Within r2SCAN, YAu2Zn2 (space group I4/mmm) is found to have a states at the Fermi level per eV per atom of its element (Y 4d) of 0.81, a states at the Fermi level per eV per atom of its element (Au 5d) of 0.065 and a states at the Fermi level per eV per atom of its element (Zn 3d) of 0.006.

Within r2SCAN+U, Sr3BiMn2Ti2O12 (space group C2/m) is found to have a nearest neighbours (Mn–O) of 1.88 Å, a nearest neighbours (Ti–O) of 1.92 Å, a nearest neighbours (Bi–O) of 2.55 Å and a nearest neighbours (Sr–O) of 2.67 Å.

Within r2SCAN+rVV10, BiTaF8 (space group P2_1/m) is found to have a hole mass (along b) of 4.2 m_e and a hole mass (along [101]) of 5.3 m_e.

FrPaTe3 (space group Pm-3m) was studied in r2SCAN+rVV10, where its electron density of states mass equals 15 m_e, its effective density of conduction states at 300 K equals 1.4e+21 per cm³, its distance to the next conduction band equals 0.00 eV, its hole mass equals 0.35 m_e, its hole density of states mass equals 1.8 m_e and its effective density of valence states at 300 K equals 6.2e+19 per cm³.

RbScF4 (space group Cmcm) was studied in r2SCAN + spin-orbit coupling, where its valence spin splitting equals 0.00 meV, its valence spin splitting coefficient α equals 0.00 eV Å, its conduction spin splitting equals 0.00 meV and its conduction spin splitting coefficient α equals 0.00 eV Å.

BaSr3Bi2O (space group I4mm) was studied in r2SCAN+rVV10, where its hole mass (in the ab plane) equals 0.23 m_e and its hole mass (along c) equals 13 m_e.

Within r2SCAN, V2Ni3Ge (space group P63/mmc) is found to have a net magnetic moment of 0.67 μB per atom.

CaIr2Al3 (space group Cmcm) was studied in r2SCAN, where its states at the Fermi level equals 0.40 per eV per atom.

Within r2SCAN, BaSn (space group Cmcm) is found to have a resistivity times mean free path along worst axis of 237 ×10⁻¹⁶ Ω m².

Within r2SCAN, PdCrO4 (space group Cmcm) is found to have a net magnetic moment of 0.00 μB per atom.

K2YCrSe4 (space group P2/m) was studied in r2SCAN+rVV10, where its electrons per atom (filled shells, K 3p) equals 6.0, its band centre from the valence band top (filled shells, K 3p) equals -13.69 eV, its electrons per atom (filled shells, Y 4d) equals 1.8, its electrons per atom (filled shells, Cr 3d) equals 4.6, its band centre from the valence band top (filled shells, Cr 3d) equals -1.93 eV and its electrons per atom (filled shells, Se 4p) equals 4.9.

Within r2SCAN+rVV10, TiTaTe4 (space group C2/m) is found to have an electrons per atom (filled shells, Te 5p) of 4.3 and a band centre from the Fermi level (filled shells, Te 5p) of -3.18 eV.

C8H20AlN3 (space group P-1) was studied in r2SCAN+rVV10, where its electron mass (at 16° from [110]) equals 0.70 m_e, its electron mass (at 8° from [1−11]) equals 0.85 m_e and its electron mass (at 14° from [10−1]) equals 1.1 m_e.

Within r2SCAN, Cu2Au5Al (space group Pbam) is found to have a mean Bader basin volume (Cu) of 11.3 Å³, a mean Bader basin volume (Au) of 19.3 Å³ and a mean Bader basin volume (Al) of 6.0 Å³.

Cs4NaPu3Br12 (space group Im-3m) was studied in r2SCAN+rVV10, where its sizes of spin moments (with spin-orbit coupling, Pu) equals 5.11 μB and its net spin moment (with spin-orbit coupling) equals 16.59 μB per formula unit.

Within r2SCAN, NbNiIn (space group I4mm) is found to have a wavelength (dip in reflectance) of 690 nm and a reflectance (dip in reflectance) of 48 %.

ScAg2In (space group P6_3/mmc) was studied in r2SCAN, where its formation energy equals -0.26 eV per atom.

Within r2SCAN, BaTiIr (space group P4/nmm) is found to have a field gradient Vzz (Ba) of 1.63 ×10²¹ V/m², a field gradient's asymmetry (Ba) of 0.00, a quadrupole coupling size (Ba) of 9.32 MHz, a highest NQR line (Ba) of 4.66 MHz, a field gradient Vzz (Ti) of 2.48 ×10²¹ V/m² and a field gradient's asymmetry (Ti) of 0.00.

Within HSE06, MgMnSiO5 (space group P-1) is found to have a calculated least direct gap of 3.33 eV.

Within r2SCAN, Mg2ZrS4 (space group Cmcm) is found to have a gap slope with pressure of -22.8 meV/GPa, a calculated gap slope with log volume of 1.80 eV, a calculated least direct gap slope with log volume of 0.85 eV and a hydrostatic bulk modulus of 79.0 GPa.

Ti5In (space group P-62m) was studied in r2SCAN, where its absorption of a small sphere in water (400 to 700 nm) equals 14 μm²/μm³ and its absorption of a small sphere in water (700 to 1350 nm) equals 3.8 μm²/μm³.

nickel hydrazinium sulfate (space group P-1) was studied in r2SCAN+U+rVV10 shifted to the HSE06 gap, where its onset of direct absorption at 1 per μm equals 5.84 eV, its calculated onset above band gap equals 0.30 eV, its onset of direct absorption at 10 per μm equals 6.41 eV, its direct absorption at 589 nm equals 0.00 per μm and its efficiency of an ideal solar cell 0.5 μm thick by direct absorption equals 0.0 %.

Within r2SCAN, Ta5Nb2 (space group I4/mmm) is found to have a calculated band gap with spin-orbit coupling of 0.00 eV.

Cs2CdZnSb2 (space group Ibam) was studied in r2SCAN+rVV10, where its electrons per atom (filled shells, Cs 5p) equals 6.0, its band centre from the Fermi level (filled shells, Cs 5p) equals -9.81 eV, its electrons per atom (filled shells, Cd 4d) equals 10, its band centre from the Fermi level (filled shells, Cd 4d) equals -8.96 eV, its electrons per atom (filled shells, Zn 3d) equals 10 and its band centre from the Fermi level (filled shells, Zn 3d) equals -7.10 eV.